compound & space group & case & method & longest distance from Ag to its first shell of neighbours [Å] & mean transverse strain [%] \\
\hline
Ag2PdPt5 & Immm, No. 71 & uniaxial [001] strain of -0.8% & r2SCAN meta-GGA & 2.813 & 0.305 \\